Computed values

Task: estimate the HSE06-D3(BJ)//r²SCAN+rVV10 with a ωB97M-V cluster correction result for the etch step (*O)3SiBr + HF(g) + H2O(g) → (*O)2SiBrF + *OH + H2O(g) (HF breaking the Si-O back bond, with H2O as the proton's relay) on SiO2(101) surface in the α-cristobalite phase with a silanol number of 4.9 OH/nm² (single silanols) (1.63 nm² surface cell) (remark: not checked against measurements).
Answer: energy of co-adsorption of both molecules prior to reaction (exothermic negative) -1.25 eV, E(separated products) − E(separated reactants) 0.70 eV and relative energy of the adsorbed product state (separated reactants = 0) 0.01 eV